Calculated properties

Q: What does HSE give for the Cu_Ag defect in Ru6IrAg in P4/mmm (1 in every 4 substituted)?
A: The energy of substitution is -0.97 eV.